Calculated properties

DFT (PBEsol) gives NbO(PO4) in P4/nmm (temperature: 600) a lattice thermal conductivity in its best direction at 600 K by the Boltzmann equation in PBEsol of 6.23 W/(m K), a mean lattice thermal conductivity with one isotope of each element at 600 K by the Boltzmann equation in PBEsol of 5.83 W/(m K), a share of the heat-carrying phonons' scattering that is by four-phonon collisions at 600 K by the Boltzmann equation in PBEsol of 22 % and a free path beyond which half of the heat is carried at 600 K by the Boltzmann equation in PBEsol of 8.0 nm.

DFT (PBEsol) gives scheelite-type BaWO4 in I41/a (temperature: 600) a lattice thermal conductivity in its best direction at 600 K by the Boltzmann equation in PBEsol of 1.26 W/(m K), a lattice thermal conductivity in its worst direction at 600 K by the Boltzmann equation in PBEsol of 1.15 W/(m K), a ratio of the best direction's lattice thermal conductivity to the worst's at 600 K by the Boltzmann equation in PBEsol of 1.09, a mean lattice thermal conductivity with one isotope of each element at 600 K by the Boltzmann equation in PBEsol of 1.22 W/(m K), a mean width of the phonons, as a share of their frequency, at 600 K by the Boltzmann equation in PBEsol of 6.1 % and a free path beyond which half of the heat is carried at 600 K by the Boltzmann equation in PBEsol of 7.3 nm.